Simulation summary

Compound	Symmetry	Theory	net magnetic moment μ [Bohr magnetons per atom]
Li7FeN4 (lithium iron nitride)	#11	r²SCAN	0.2